First-principles data

Al4GaP5 (Imm2, orthorhombic) | r2SCAN | volume 20.5 Å³/atom
CaRu2GeP (I4mm) | HISS+SOC | volume 16.6 Å³/atom
AuPdPtZr (Pmmm, orthorhombic) | PBEsol | volume 16.6 Å³/atom
NbV (P4/nmm, tetragonal) | r2SCAN | volume 15.7 Å³/atom
NaAgAl2S4 (I-4), -1% biaxial strain in the (001) plane | CHGNet 0.3.0 (machine-learned potential) | volume 22.3 Å³/atom
HfBaP2O8 (P-3m1, trigonal), +0.75% isotropic strain within the (0001) plane | r2SCAN | volume 15.2 Å³/atom
YSrSi (I4/mmm, tetragonal) | HSE06 | volume 30.3 Å³/atom
Ni6ZnTi (Cmmm, orthorhombic) | r2SCAN | volume 11.2 Å³/atom